DFT results

Zr in place of Hf at the 180° domain wall on (010) in polar orthorhombic (Pca21) HfO2, with the tetragonal pattern kept and the polar layers in register, at -2% biaxial strain across the polar axis, charge 0, defect at (0, 0, 0) of the non-polar parent's cell, one defect per 52 Å² of wall / PBEsol on r2SCAN+rVV10 geometries (remark: not checked against measurements) / binding energy of the defect to the domain wall, positive for attraction 0.033 eV / absolute energy difference between the two domains 0.000 eV
proton bound to O at the head-to-tail 90° domain wall on (101) in tetragonal PbTiO3, q = +1, defect site (0, 0.5, 0.5) in the nonpolar parent cell, 89 Å² of wall per defect / HSE06 on r2SCAN+rVV10 geometries (remark: not checked against measurements; the periodic cell distorts the wall's potential step; uncorrected for its images' field, which can attract the wall) / binding energy of the defect to the domain wall, positive for attraction 0.061 eV / absolute energy difference between the two domains 0.050 eV